{"compound": "GeAsSe", "space_group": "Pnna", "method": "HSE", "calculated E_gap [eV]": 2.3}
{"compound": "rhombohedral K2Ag3BH4", "space_group": "R3, No. 146", "method": "r2SCAN+rVV10", "calculated E_gap [eV]": 0.0}
{"compound": "Na3PO4", "space_group": "Pnma", "method": "r²SCAN", "calculated E_gap [eV]": 4.5}
{"compound": "Rb2Pt3Se4", "space_group": "Fmmm", "method": "HSE", "calculated E_gap [eV]": 1.9}
{"compound": "orthorhombic PbSnS2", "space_group": "Pmc21, No. 26", "method": "HSE", "calculated E_gap [eV]": 1.2, "measured": "PbSnS2 (Pnma): optical gap = 1.05 eV"}
{"compound": "tetragonal K2NaSbSe4", "space_group": "I-42m, No. 121", "method": "HSE", "calculated E_gap [eV]": 2.3}
{"compound": "cubic LiNbPtZn", "space_group": "F-43m, No. 216", "method": "HSE", "calculated E_gap [eV]": 0.9}
{"compound": "RbTaOCl4", "space_group": "Pmn21", "method": "r2SCAN+rVV10", "calculated E_gap [eV]": 3.2}